Simulation summary

clean Au(111), ordered monolayer of the phosphonic acid C12H11O3P (R-PO(OH)2 → RPO3H* + ½ H2, R = biphenyl-4-yl), 3.43 molecules/nm², 1 per cell / rev-vdW-DF2 (remark: without the herringbone reconstruction) / average number of bonds to the surface 2 per molecule / average distance from the adsorbate's O to the surface Au atoms it is bonded to 2.27 Å
clean Cu(100), ordered monolayer of the sulfonic acid C6H6O3S (R-SO3H → RSO3* + ½ H2, R = phenyl), 5.26 molecules/nm², 2 per cell / rev-vdW-DF2 / average number of bonds to the surface 3 per molecule / average distance from the adsorbate's O to the surface Cu atoms it is bonded to 2.09 Å